Simulation summary

[HSE06] hexagonal GeO₂, Y–Al defect pair (Y_Ge–Al_Ge), charge -1, spin 1/2, about C1 symmetry, nucleus: Ge with 4 O at 1.71 to 1.75 Å, 3.58 Å from the atom with the most spin (remark: the isotropic part lacks core polarization): isotropic ⁷³Ge hyperfine coupling a = 1.87 MHz, axial ⁷³Ge hyperfine coupling b (A∥ = a + 2b) = 0.04 MHz
[PBEsol on HSE06 geometries] diamond-cubic Ge, H–vacancy defect pair (Hᵢ–V_Ge), at the measured lattice, charge -2, spin 1/2, about Cs symmetry, nucleus: Ge with 4 Ge at 2.45 to 2.46 Å, 4.31 Å from the atom with the most spin, mean of 2 alike (remark: probably depends on the cell's size; sensitive to the k-mesh; the isotropic part lacks core polarization): isotropic ⁷³Ge hyperfine coupling a = -3.58 MHz, axial ⁷³Ge hyperfine coupling b (A∥ = a + 2b) = -0.94 MHz